At the DFT (PBEsol) level, Sb substituting for Cu at the Σ5 (310)[001] symmetric tilt grain boundary in fcc Cu (one Sb atom per 0.20 nm² of boundary, pulled along its normal at 0 K with the lateral lattice held, 40-site bicrystal 3.6 Å across at its narrowest with boundaries 12 Å apart, strain counted from the clean bicrystal's length, tension positive) shows a normal stress (at 0% strain) of -5.9 GPa, a normal stress (at 3% strain) of -0.1 GPa, a normal stress (at 6% strain) of 5.0 GPa, a normal stress (at 9% strain) of 9.1 GPa, a normal stress (at 12% strain) of 12.3 GPa and a normal stress (at 15% strain) of 14.5 GPa.